Calculated properties

Q: What does r2SCAN+rVV10 give for the reaction H(g) + F* → HF(g) (abstraction by a radical) at a surface Si atom on F/Si(111) (1.15 nm² surface cell)?
A: The zero-point energy correction to the reaction energy from the separated reactants to the separated products is 0.18 eV.

Q: What does r2SCAN+rVV10 give for the etch step (*Ge)2(*SiCl)GeCl + H(g) → (*Ge)(*SiCl)GeHCl + *Ge• (H• breaking the Ge-Ge back bond) on Si0.5Ge0.5(100)-(2×1):Cl (one Cl per dimer atom) (at a site with one Ge that starts bonded to Cl at 2.16, Ge at 2.44, Ge at 2.45 and Si at 2.47 Å, whose 2.45 Å bond breaks, 1.22 nm² cell) (remark: one random arrangement of the alloy)?
A: The vibrational zero-point correction to the product energy with respect to the infinitely separated reactants is 0.19 eV.